DFT results

Task: estimate the rev-vdW-DF2 result for Hf in place of one Ta atom 0.6 Å below the N-terminated ε-TaN(10-11) surface.
Answer: height of Hf relative to the top atomic plane of the clean surface -0.44 angstrom, off-center displacement of Hf 0.13 angstrom, distance between Hf and the closest N atom 2.05 angstrom, distance between Hf and the closest Ta atom 2.92 angstrom, atoms-in-molecules (AIM) charge of hafnium 1.72 e and largest shift in a host atom's position 0.06 angstrom

Task: estimate the rev-vdW-DF2 result for Si-terminated C49-TiSi2(021) with Hf in place of one Si atom in the top plane (a < c < b setting) (remark: the real surface would probably be partly covered by its own adatoms; metastable, as the impurity lies lower away from the site).
Answer: height of Hf relative to the top atomic plane of the clean surface 0.36 angstrom, off-center displacement of Hf 0.56 angstrom, distance between Hf and the closest Si atom 2.62 angstrom, distance between Hf and the closest Ti atom 2.80 angstrom, atoms-in-molecules (AIM) charge of hafnium 0.60 e and largest shift in a host atom's position 0.20 angstrom